Computed values

[PET-OMAD-S (machine-learned potential)] intermetallic Ta3Pd2 (I4/mmm, no. 139), (100) biaxial strain, ε∥ = +3%, ε⊥ = 0: E_strain = 34.98 meV atom⁻¹, average of the two in-plane principal stresses (tension taken as positive) = 10.63 GPa